First-principles data

Sn2ZnNi (space group P-3m1), at 5 GPa by r2SCAN meta-GGA -> density of states within about 0.2 eV of the Fermi energy 0.350 states/eV per atom, Fermi velocity averaged over the Fermi surface 9.568 10⁵ m/s
ordered Sc0.25In0.5Ga0.25N (space group P3m1) by GGA-PBE -> volume per atom 15 Å^3/atom
ordered Sn0.125Ge0.625Si0.25 (space group R3m), +0.75% biaxial strain in the (0001) plane by PET-OMAD-S (machine-learned potential) -> volume per atom 24 Å^3/atom
cubic TiO2 (space group Fm-3m), at 6 GPa by LAK -> calculated lowest direct band-gap energy E_dir 2.419 eV; vs experiment: TiO2 (anatase, I41/amd) at ambient pressure: smallest direct gap 3.5 eV
Pb2ZrRuO6 (space group R3m) by MACE-MPA-0 (machine-learned potential) (remark: without LO-TO splitting) -> highest optical phonon frequency at Γ 738 cm^-1
phenacite-type Ge3N4 by HSE06 hybrid DFT -> calculated Eg 3.5 eV
GeHf3O8 (space group C2/m) by r2SCAN meta-GGA -> calculated lowest direct band-gap energy E_dir 3.030 eV
WGeSi (space group Pm) by GGA-PBE -> density of states within about 0.4 eV of the Fermi energy 0.210 states/eV per atom
ordered Sc0.5In0.5N (space group P4/mmm), -0.75% uniaxial strain along [001] by GGA-PBEsol -> lattice parameter a 3.220 Å, c 4.566 Å, ρ 6.586 g/cm3, mean nearest-neighbor separation 2.277 Å, shortest In–X distance (X in the first shell) 2.277 Å, distance from In to its farthest first-shell neighbor 2.283 Å
3R-MoS2 (space group R3m), +2.25% biaxial strain in the (0001) plane by MACE-MPA-0+D3(BJ) (machine-learned potential) -> lowest zone-center optical phonon frequency (negative if imaginary) 276.9 cm^-1
ordered Ge0.75Si0.25 (space group P-6m2), +2% uniaxial strain along [0001] by PET-OMAD-S (machine-learned potential) -> lowest zone-center optical phonon frequency (negative if imaginary) 52.06 cm^-1
InCuCs2Br6 (space group I4/mmm), +0.75% biaxial strain in the (110) plane by GGA-PBE -> calculated Eg 0.6 eV
CdSbS2Br (space group C2/m), +3% uniaxial strain along [100], other dimensions held by r2SCAN meta-GGA -> strain energy 3.395 meV atom⁻¹, uniaxial stress (tension positive) 1.388 GPa
AlCuAg (space group P3m1) by r2SCAN meta-GGA -> volume per atom 15 Å^3/atom
CuCd2GaS4 (space group I-42m) by GGA-PBE -> conduction-band effective mass 0.10 m_e
PbSi2N4 (space group Cc), on the lattice of GeSi2N4 by SCAN -> calculated lowest direct band-gap energy E_dir 2.160 eV
ordered Sn0.5Ge0.5O2 (space group Cmmm), +1.5% biaxial strain in the (001) plane by rigid-ion Morse (force field) -> strain energy 6.841 meV atom⁻¹, mean in-plane stress σ∥ (positive = tensile) 6.696 GPa
PdPtMn2 (space group P4/mmm) by GGA-PBE (remark: not the ground state) -> ρ 11.22 g/cm3, mean nearest-neighbor separation 2.703 Å, lattice parameter a 3.129 Å, c 6.217 Å, ⟨d⟩ from the Pt site to its 8 NNs 2.701 Å
La3ScO6 (space group R3), +1.6% biaxial strain in the (0001) plane by B3LYP -> calculated lowest direct band-gap energy E_dir 5.587 eV
ZnBa3P2S (space group P4/mmm) by GGA-PBE -> harmonic mean of the directional hole effective masses 0.362 m_e, elastic constant C11 63.53 GPa, elastic constant C12 26.64 GPa, elastic constant C13 11.11 GPa, elastic constant C33 86.80 GPa
B20 RuGe (space group P213), +1.5% biaxial strain in the (001) plane by GGA-PBEsol -> ρ 10.12 g/cm3, mean nearest-neighbor separation 2.452 Å, shortest Ge–X distance (X in the first shell) 2.452 Å, distance from Ge to its farthest first-shell neighbor 3.052 Å, out-of-plane strain normal to (001) -1.639 %
MnAl (space group Pm-3m) by MACE-MPA-0 (machine-learned potential) (remark: not the ground state) -> ΔEf -0.3 eV/atom; vs experiment: MnAl (phase not stated): formation enthalpy -43.4 kJ/mol
SnCd2S3 (space group I4/mmm) by GGA-PBE -> ΔEf -0.5 eV/atom
Ta2VC3 (space group I4/mmm) by PET-OMat-S (machine-learned potential) -> elastic constant C44 154.6 GPa
Bi (space group P4/nmm), at 4.5 GPa by GGA-PBE -> calculated Eg 0.0 eV; vs experiment: Bi (phase not stated): band gap 0.8 eV (monolayer, planar honeycomb bonded to SiC(0001), topologically nontrivial gap)
ordered Ga2.5Al0.5N2P (space group P3m1), -1.5% biaxial strain in the (0001) plane by PET-MAD-S 1.6 (machine-learned potential) -> strain energy 5.008 meV atom⁻¹, mean in-plane stress σ∥ (positive = tensile) -3.956 GPa
BN, 2D form, +1% biaxial strain in its plane by r2SCAN meta-GGA (remark: without LO-TO splitting) -> highest optical phonon frequency at Γ 1308 cm^-1
ordered PdNiSi0.5Ge1.5 (space group Pm) by MACE-MPA-0 (machine-learned potential) -> bulk modulus B0 127 GPa
NaBaZrBiO6 (space group P4/nmm), -0.5% uniaxial strain along [110] by GGA-PBE -> strain energy 0.337 meV atom⁻¹, uniaxial stress (tension positive) -1.247 GPa
ordered In0.5Ga0.5As (space group Cm), Cm order with 56% unlike pairs by GGA-PBEsol -> lattice parameter a 13.78 Å, lattice parameter b 4.148 Å, c 11.78 Å, ρ 5.471 g/cm3, mean nearest-neighbor separation 2.496 Å, angle β between the conventional lattice vectors a and c 115.3 °
WO3 (space group Pm-3m), -1.6% uniaxial strain along [001] by PBE0@PBE -> calculated Eg 2.8 eV; vs experiment: unstrained WO3 (P21/c): band gap 2.7 eV
TaMo2VC4 (space group R3m), -1.5% biaxial strain in the (10-10) plane by revPBE -> density of states within about 0.2 eV of the Fermi energy 0.495 states/eV per atom